HSE06@PBE gives the (100) surface of orthorhombic ZnSiN2 (Pna21) (13.1 Å film) an electron affinity (EA) of 2.99 eV.